## SrS [Pm-3m], at 1.5 GPa
HSE results
a: 3.614 Å
density ρ: 4.210 g/cm³
mean NN distance: 3.130 Å
shortest Sr–X distance (X in the first shell): 3.130 Å
maximum first-shell bond length around strontium: 3.130 Å
change in cell volume: -2.526 %
experimental value: SrS (cubic, Fm-3m) at ambient pressure: density 3.7 g/cm³ (288 K)